First-principles data

Q: What does r2SCAN give for orthorhombic Ir5PtAl6 (Cmmm)?
A: The bulk elastic modulus is 241 GPa.

Q: What does r2SCAN+rVV10 give for rhombohedral Ba2NiZn (R3m)?
A: The bulk elastic modulus is 18 GPa.

Q: What does r2SCAN give for monoclinic K3Bi2(PO4)3 (C2/c)?
A: The bulk elastic modulus is 55 GPa.

Task: estimate the r2SCAN result for TaNb2Co9 (R-3m).
Answer: bulk elastic modulus 243 GPa

Q: What does r2SCAN give for orthorhombic LuY7O12 (I2_12_12_1)?
A: The bulk elastic modulus is 151 GPa.

Q: What does r2SCAN+rVV10 give for La8GeSb5 (I-4)?
A: The bulk elastic modulus is 58 GPa.

Task: estimate the r2SCAN result for monoclinic CaMoB3 (P2_1/m).
Answer: bulk elastic modulus 175 GPa

Q: What does r2SCAN give for cubic GdIn3 (Pm-3m)?
A: The bulk elastic modulus is 60 GPa.

Task: estimate the r2SCAN+rVV10 result for RbHg3Br7 (C2/m).
Answer: bulk elastic modulus 14 GPa

Q: What does r2SCAN give for tetragonal HfNi2Si3 (I4/mmm)?
A: The bulk elastic modulus is 178 GPa.

Task: estimate the r2SCAN result for monoclinic Sr8Ga2Ge (C2/m).
Answer: bulk elastic modulus 20 GPa

Q: What does r2SCAN give for tetragonal TiFePt2 (I4/mmm)?
A: The bulk elastic modulus is 219 GPa.

Q: What does r2SCAN give for RuSi4P4 (P1)?
A: The bulk elastic modulus is 129 GPa.

Task: estimate the r2SCAN+U result for rhombohedral NaNiAsO4 (R-3).
Answer: bulk elastic modulus 79 GPa

Task: estimate the r2SCAN result for Zr2Pd3In (P-3m1).
Answer: bulk elastic modulus 140 GPa

Q: What does r2SCAN give for Y2ScMgN (P4/mmm)?
A: The bulk elastic modulus is 81 GPa.

Q: What does r2SCAN give for tetragonal HoFe2B2 (I4/mmm)?
A: The bulk elastic modulus is 148 GPa.

Task: estimate the r2SCAN+U result for Ti11O18 (P1).
Answer: bulk elastic modulus 172 GPa

Q: What does r2SCAN give for tetragonal Ti2Fe2Ni2GaAl (P-4m2)?
A: The bulk elastic modulus is 166 GPa.

Task: estimate the r2SCAN result for Sc5Ru4Ir (P4/mmm).
Answer: bulk elastic modulus 157 GPa

Task: estimate the r2SCAN result for BiTiTeO6 (P-31c).
Answer: bulk elastic modulus 140 GPa

Task: estimate the r2SCAN+rVV10 result for monoclinic K2MgSn2S6 (C2/m).
Answer: bulk elastic modulus 42 GPa

Task: estimate the r2SCAN result for monoclinic Ca4LuO(BO3)3 (Cm).
Answer: bulk elastic modulus 112 GPa

Q: What does r2SCAN give for hexagonal Sc2Fe3Si (P6_3/mmc)?
A: The bulk elastic modulus is 126 GPa.